According to RPBE//rev-vdW-DF2, BH3* on Mo(110) (remark: the same calculation in rev-vdW-DF2 missed its lab check on binding energies) has a harmonic Gibbs free energy of adsorption at 10 Pa and 200 °C of -1.24 eV, a harmonic Gibbs free energy of adsorption at 10 Pa and 300 °C of -0.99 eV and a harmonic Gibbs free energy of adsorption at 10 Pa and 400 °C of -0.74 eV.
At the optB88-vdW//rev-vdW-DF2 level, Rh(EtCp)(cod) adsorbed on Rh(111) (cod: 1,5-cyclooctadiene) (remark: the same calculation in rev-vdW-DF2 missed its lab check on binding energies) shows a harmonic Gibbs free energy of adsorption at 10 Pa and 200 °C of -0.30 eV, a harmonic Gibbs free energy of adsorption at 10 Pa and 300 °C of -0.02 eV and a harmonic Gibbs free energy of adsorption at 10 Pa and 400 °C of 0.26 eV.
According to RPBE//rev-vdW-DF2, Zn(C2H5)F* on Ir(111) (remark: the same calculation in rev-vdW-DF2 missed its lab check on binding energies; some starts fell apart, so it may be short-lived) has a harmonic Gibbs free energy of adsorption at 10 Pa and 200 °C of 0.79 eV, a harmonic Gibbs free energy of adsorption at 10 Pa and 300 °C of 1.02 eV and a harmonic Gibbs free energy of adsorption at 10 Pa and 400 °C of 1.26 eV.
According to optB88-vdW//rev-vdW-DF2, NiCp(NO) adsorbed on Ni(111) (remark: the same calculation in rev-vdW-DF2 missed its lab check on binding energies) has a harmonic Gibbs free energy of adsorption at 10 Pa and 200 °C of -0.93 eV, a harmonic Gibbs free energy of adsorption at 10 Pa and 300 °C of -0.66 eV and a harmonic Gibbs free energy of adsorption at 10 Pa and 400 °C of -0.40 eV.
At the optB88-vdW//rev-vdW-DF2 level, CH3CHCH2* on Ru(0001) (remark: the same calculation in rev-vdW-DF2 missed its lab check on binding energies) shows a harmonic Gibbs free energy of adsorption at 10 Pa and 200 °C of -0.06 eV, a harmonic Gibbs free energy of adsorption at 10 Pa and 300 °C of 0.21 eV and a harmonic Gibbs free energy of adsorption at 10 Pa and 400 °C of 0.48 eV.
At the r2SCAN+rVV10//rev-vdW-DF2 level, AlHCl2 adsorbed on IrAl(110) exposing both Al and Ir atoms (remark: the same calculation in rev-vdW-DF2 missed its lab check on binding energies; a bond is so stretched that an adsorbate may be little more than its pieces) shows a harmonic Gibbs free energy of adsorption at 10 Pa and 200 °C of -2.16 eV, a harmonic Gibbs free energy of adsorption at 10 Pa and 300 °C of -1.90 eV and a harmonic Gibbs free energy of adsorption at 10 Pa and 400 °C of -1.65 eV.
According to r2SCAN+rVV10//rev-vdW-DF2, CH3NCH2* on tetragonal MoSi2(110) (Mo/Si termination) (remark: the same calculation in rev-vdW-DF2 missed its lab check on binding energies) has a harmonic Gibbs free energy of adsorption at 10 Pa and 200 °C of -0.97 eV, a harmonic Gibbs free energy of adsorption at 10 Pa and 300 °C of -0.68 eV and a harmonic Gibbs free energy of adsorption at 10 Pa and 400 °C of -0.40 eV.
At the r2SCAN+rVV10//rev-vdW-DF2 level, adsorbed CH3I on the Ni-terminated (100) surface of δ-Ni2Si (axis convention b < a < c) (remark: the same calculation in rev-vdW-DF2 missed its lab check on binding energies) shows a harmonic Gibbs free energy of adsorption at 10 Pa and 200 °C of -0.14 eV, a harmonic Gibbs free energy of adsorption at 10 Pa and 300 °C of 0.09 eV and a harmonic Gibbs free energy of adsorption at 10 Pa and 400 °C of 0.31 eV.
At the rev-vdW-DF2 level, C2H4 on the Si-terminated (111) surface of CoSi2 (remark: this method missed its lab check on binding energies) shows a harmonic Gibbs free energy of adsorption at 10 Pa and 200 °C of 0.49 eV, a harmonic Gibbs free energy of adsorption at 10 Pa and 300 °C of 0.74 eV and a harmonic Gibbs free energy of adsorption at 10 Pa and 400 °C of 1.00 eV.
At the rev-vdW-DF2 level, AlH2Cl on the Al-terminated (110) surface of Al3Ta (remark: this method missed its lab check on binding energies) shows a harmonic Gibbs free energy of adsorption at 10 Pa and 200 °C of -0.80 eV, a harmonic Gibbs free energy of adsorption at 10 Pa and 300 °C of -0.54 eV and a harmonic Gibbs free energy of adsorption at 10 Pa and 400 °C of -0.28 eV.
According to optB88-vdW//rev-vdW-DF2, NO adsorbed on Al3Sc(111) exposing both Al and Sc atoms (remark: the same calculation in rev-vdW-DF2 missed its lab check on binding energies) has a harmonic Gibbs free energy of adsorption at 10 Pa and 200 °C of -2.06 eV, a harmonic Gibbs free energy of adsorption at 10 Pa and 300 °C of -1.80 eV and a harmonic Gibbs free energy of adsorption at 10 Pa and 400 °C of -1.55 eV.
At the rev-vdW-DF2 level, CH3F adsorbed on Si-terminated NiSi2(111) (remark: this method missed its lab check on binding energies) shows a harmonic Gibbs free energy of adsorption at 10 Pa and 200 °C of 0.78 eV, a harmonic Gibbs free energy of adsorption at 10 Pa and 300 °C of 0.96 eV and a harmonic Gibbs free energy of adsorption at 10 Pa and 400 °C of 1.14 eV.